Relaxed structures from a DFT study of interstitial B at the coincidence interface of Si-terminated CoSi2(111) with Ru(0001)

They can include metastable forms and reference structures, such as a clean host or a free molecule. Learned potentials proposed many of the starting structures, and made any amorphous part.

A slab (BCo35Ru52Si70), relaxed in r2SCAN with the first 34 atoms held:
158
Lattice="9.3964 3.255 0 -7.5171 6.51 0 0 0 34.78" pbc="T T F"
Ru 3.912 2.855 12.574
Ru 2.38 4.944 12.574
Ru 4.955 5.226 12.574
Ru -1.651 2.217 12.725
Ru 1.214 2.445 12.683
Ru 6.659 3.095 12.683
Ru -4.788 6.826 12.725
Ru 0.772 7.237 12.725
Ru 3.374 7.486 12.683
Ru -3.25 4.467 12.837
Ru -0.377 4.727 12.837
Ru -2.039 7.086 12.837
Ru 9.387 3.257 13.3
Si -0.111 2.362 14.631
Si -5.432 5.419 14.631
Si -1.889 5.427 14.641
Si -0.124 8.499 14.631
Si 3.792 1.951 14.658
Si 1.656 5.5 14.658
Si 5.798 5.575 14.658
Co 3.749 4.342 14.96
Co 1.771 1.116 15.12
Co 7.531 4.242 15.12
Co 1.944 7.668 15.12
Co -3.706 4.341 15.526
Co -0.04 4.396 15.526
Co -1.921 7.544 15.526
Si 1.897 3.27 16.08
Si 5.603 3.274 16.08
Si 9.387 3.257 16.092
Si 3.747 6.482 16.08
Si -1.857 3.215 16.226
Si -3.821 6.505 16.226
Si 0.011 6.56 16.226
Ru 1.298 0.908 6.505
Ru -3.039 2.942 6.518
Ru -0.306 3.17 6.52
Ru 2.449 3.412 6.504
Ru 5.206 3.677 6.503
Ru 7.95 3.932 6.505
Ru -4.631 5.183 6.52
Ru -1.886 5.425 6.523
Ru 0.841 5.671 6.517
Ru 3.6 5.933 6.504
Ru -3.463 7.665 6.517
Ru -0.721 7.923 6.519
Ru 2.006 8.181 6.505
Ru -1.592 2.255 8.54
Ru 1.123 2.482 8.517
Ru 3.912 2.736 8.514
Ru 6.674 2.993 8.517
Ru 9.387 3.256 8.533
Ru 2.28 5.003 8.514
Ru 5.059 5.282 8.514
Ru -4.779 6.754 8.539
Ru 0.709 7.266 8.539
Ru 3.455 7.546 8.518
Ru -3.184 4.534 8.562
Ru -0.466 4.75 8.562
Ru -2.012 6.995 8.561
Ru 2.43 3.394 10.542
Ru 5.231 3.674 10.542
Ru 3.588 5.96 10.542
Ru -3.04 2.961 10.634
Ru 0.824 5.664 10.635
Ru -3.448 7.659 10.634
Ru 1.267 0.893 10.66
Ru -0.296 3.168 10.681
Ru 7.978 3.916 10.662
Ru -4.642 5.178 10.681
Ru -1.888 5.428 10.723
Ru -0.728 7.937 10.682
Ru 2.003 8.217 10.661
Si 3.746 4.339 17.511
Si 1.847 1.096 17.566
Si 7.511 4.317 17.562
Si 1.886 7.612 17.562
Si -3.767 4.336 17.755
Si -0.005 4.346 17.754
Si -1.894 7.593 17.756
Co 1.914 3.241 18.367
Co 5.616 3.298 18.361
Co 9.385 3.255 18.361
Co 3.708 6.476 18.361
Co -1.881 3.21 18.47
Co -3.813 6.526 18.473
Co 0.026 6.541 18.474
Si 0.026 2.155 19.189
Si 3.765 2.191 19.2
Si -5.683 5.398 19.179
Si -1.889 5.425 19.211
Si 1.876 5.399 19.201
Si 5.598 5.429 19.174
Si -0.019 8.719 19.186
Si 1.874 3.247 20.702
Si 5.625 3.266 20.695
Si 3.739 6.509 20.692
Si 1.874 9.757 20.695
Si -1.873 3.25 20.754
Si -3.766 6.516 20.762
Si -0.007 6.51 20.762
Co 0.005 2.152 21.497
Co 3.755 2.181 21.499
Co -5.648 5.415 21.483
Co -1.892 5.418 21.503
Co 1.88 5.412 21.496
Co 5.623 5.435 21.452
Co -0.016 8.697 21.487
Si 1.862 7.594 22.244
Si 1.88 1.077 22.26
Si -3.772 4.34 22.272
Si 0 4.329 22.252
Si 3.753 4.341 22.261
Si 7.509 4.344 22.26
Si -1.885 7.594 22.26
Si 5.63 5.442 23.682
Si 0.004 2.151 23.799
Si 3.749 2.189 23.785
Si -5.653 5.416 23.774
Si -1.87 5.387 23.781
Si 1.895 5.433 23.791
Si -0.036 8.691 23.792
Co 1.838 7.626 24.546
Co 1.893 1.067 24.579
Co -3.77 4.302 24.625
Co 0.041 4.342 24.55
Co 3.802 4.371 24.593
Co 7.46 4.376 24.591
Co -1.914 7.535 24.566
Si 5.631 3.151 25.293
Si -1.792 3.297 25.309
Si 1.893 3.259 25.343
Si 9.365 3.271 25.339
Si -3.771 6.492 25.299
Si -0.002 6.504 25.337
Si 3.658 6.559 25.306
Co 5.626 5.402 26.072
Si 1.898 1.075 26.853
Si 0.004 4.33 26.861
Si 3.674 4.324 26.91
Si 7.58 4.308 26.916
Si -3.77 4.498 26.908
Si -1.894 7.579 26.853
Si 1.863 7.591 26.863
Co 5.616 3.244 27.575
Co -1.992 3.275 27.589
Co -0.044 6.517 27.639
Co 3.835 6.533 27.586
B -3.747 6.57 27.626
Co 1.86 3.201 27.659
Co -7.45 6.518 27.656
Si 0.022 8.699 28.246
Si 3.757 2.143 28.273
Si -0.08 2.212 28.27
Si -5.619 5.434 28.298
Si -1.886 5.424 28.284
Si 1.882 5.442 28.265
Si 5.626 5.356 28.466

A slab (Co35Ru52Si70), relaxed in r2SCAN with the first 34 atoms held:
157
Lattice="9.3964 3.255 0 -7.5171 6.51 0 0 0 34.78" pbc="T T F"
Ru 3.912 2.855 12.574
Ru 2.38 4.944 12.574
Ru 4.955 5.226 12.574
Ru -1.651 2.217 12.725
Ru 1.214 2.445 12.683
Ru 6.659 3.095 12.683
Ru -4.788 6.826 12.725
Ru 0.772 7.237 12.725
Ru 3.374 7.486 12.683
Ru -3.25 4.467 12.837
Ru -0.377 4.727 12.837
Ru -2.039 7.086 12.837
Ru 9.387 3.257 13.3
Si -0.111 2.362 14.631
Si -5.432 5.419 14.631
Si -1.889 5.427 14.641
Si -0.124 8.499 14.631
Si 3.792 1.951 14.658
Si 1.656 5.5 14.658
Si 5.798 5.575 14.658
Co 3.749 4.342 14.96
Co 1.771 1.116 15.12
Co 7.531 4.242 15.12
Co 1.944 7.668 15.12
Co -3.706 4.341 15.526
Co -0.04 4.396 15.526
Co -1.921 7.544 15.526
Si 1.897 3.27 16.08
Si 5.603 3.274 16.08
Si 9.387 3.257 16.092
Si 3.747 6.482 16.08
Si -1.857 3.215 16.226
Si -3.821 6.505 16.226
Si 0.011 6.56 16.226
Ru 1.298 0.908 6.505
Ru -3.039 2.942 6.517
Ru -0.306 3.17 6.52
Ru 2.449 3.412 6.504
Ru 5.206 3.676 6.503
Ru 7.95 3.931 6.504
Ru -4.631 5.182 6.52
Ru -1.886 5.424 6.523
Ru 0.841 5.671 6.517
Ru 3.6 5.933 6.504
Ru -3.463 7.665 6.517
Ru -0.722 7.922 6.519
Ru 2.006 8.181 6.504
Ru -1.592 2.255 8.539
Ru 1.123 2.482 8.517
Ru 3.912 2.736 8.513
Ru 6.674 2.993 8.517
Ru 9.387 3.256 8.533
Ru 2.28 5.003 8.514
Ru 5.059 5.282 8.514
Ru -4.779 6.754 8.539
Ru 0.709 7.266 8.539
Ru 3.455 7.546 8.517
Ru -3.184 4.534 8.562
Ru -0.466 4.75 8.562
Ru -2.012 6.995 8.561
Ru 2.43 3.394 10.542
Ru 5.231 3.674 10.542
Ru 3.588 5.96 10.542
Ru -3.04 2.961 10.634
Ru 0.824 5.664 10.635
Ru -3.448 7.659 10.634
Ru 1.266 0.893 10.66
Ru -0.296 3.167 10.681
Ru 7.978 3.916 10.661
Ru -4.642 5.178 10.681
Ru -1.889 5.428 10.723
Ru -0.728 7.937 10.682
Ru 2.003 8.217 10.661
Si 3.748 4.341 17.512
Si 1.849 1.097 17.564
Si 7.512 4.318 17.563
Si 1.888 7.614 17.563
Si -3.765 4.34 17.754
Si -0.003 4.348 17.754
Si -1.893 7.596 17.755
Co 1.917 3.242 18.368
Co 5.617 3.3 18.363
Co 9.387 3.258 18.362
Co 3.712 6.479 18.361
Co -1.878 3.213 18.471
Co -3.811 6.529 18.471
Co 0.028 6.542 18.475
Si 0.03 2.158 19.189
Si 3.768 2.192 19.207
Si -5.679 5.401 19.184
Si -1.887 5.428 19.214
Si 1.88 5.401 19.201
Si 5.601 5.431 19.176
Si -0.015 8.721 19.188
Si 1.882 3.25 20.703
Si 5.631 3.269 20.698
Si 3.743 6.513 20.692
Si 1.879 9.761 20.696
Si -1.869 3.257 20.755
Si -3.763 6.521 20.756
Si -0.001 6.514 20.764
Co 0.011 2.157 21.497
Co 3.762 2.184 21.507
Co -5.644 5.419 21.488
Co -1.889 5.425 21.505
Co 1.886 5.415 21.493
Co 5.628 5.441 21.454
Co -0.013 8.702 21.49
Si 1.865 7.597 22.242
Si 1.885 1.08 22.257
Si -3.767 4.347 22.27
Si 0.004 4.336 22.25
Si 3.758 4.345 22.261
Si 7.513 4.349 22.255
Si -1.881 7.598 22.265
Si 5.636 5.439 23.684
Si 0.014 2.155 23.797
Si 3.76 2.19 23.792
Si -5.642 5.423 23.778
Si -1.874 5.391 23.785
Si 1.903 5.436 23.788
Si -0.034 8.693 23.793
Co 0.049 4.345 24.547
Co 1.841 7.628 24.544
Co 1.901 1.075 24.576
Co -3.768 4.295 24.615
Co 3.812 4.37 24.596
Co 7.471 4.378 24.585
Co -1.905 7.535 24.577
Si -0.017 0.022 25.334
Si 5.652 3.158 25.294
Si -1.79 3.298 25.297
Si 1.901 3.26 25.34
Si -3.766 6.486 25.33
Si 0.007 6.505 25.337
Si 3.664 6.556 25.297
Co 5.63 5.444 26.074
Si 1.913 1.065 26.854
Si 0.011 4.32 26.854
Si 3.696 4.298 26.915
Si 7.591 4.302 26.902
Si -3.778 4.564 26.944
Si -1.909 7.569 26.879
Si 1.87 7.586 26.857
Co -1.992 3.254 27.574
Co 5.66 3.259 27.567
Co -0.023 6.51 27.645
Co 3.834 6.49 27.572
Co 1.862 3.2 27.657
Co -7.447 6.525 27.655
Si 0.039 8.696 28.245
Si -0.079 2.216 28.272
Si 3.792 2.21 28.262
Si -5.734 5.331 28.313
Si -1.774 5.346 28.294
Si 1.889 5.432 28.258
Si 5.632 5.342 28.476
